Calculated properties

We ran r2SCAN+rVV10 on BaNiSr₃ (I4mm) and found that its absolute value of eQV_zz/h at the nickel nucleus is 8.63 MHz and its position of the highest-frequency peak in the nickel NQR spectrum is 4.32 MHz.